| Crystal | Case | Method | Remark | Soft-mode frequency along b [cm-1] | Soft-mode share of the ionic permittivity along b |
|---|---|---|---|---|---|
| perovskite SrTiO3 with 1 Zr for Ti in 4 formula units | (111) film at +2% biaxial strain, space group P1, pseudocubic axes a ≤ b ≤ c | DFT-LDA | the same calculation in r2SCAN+rVV10 missed its lab check; for one orientation of the dopants; the cell is polar, so this may be a frozen ferroelectric's response; r2SCAN+rVV10 missed a lab check of how strain shifts anatase's soft mode; omits the quantum motion that keeps real SrTiO3 non-polar | 94 | 0.10 |